Simulation summary

(10-10) face of beta-Si3N4 bearing 4.5 NH2 and 4.5 NH species per square nanometre, surface N atom (bonded to 2 H and Si, and to Zr of the adsorbate; donating an H bond to N; level with the adsorbate-free surface's top heavy atom; one of 2 alike) beside intact adsorbed ZrCl4, at a coverage of 0.76/nm² by r²SCAN on r²SCAN+rVV10 geometries -> Bader atomic charge q(N) in the electronic ground state -1.66 e, Bader charge on core-ionised N, counting the hole's positive charge -1.47 e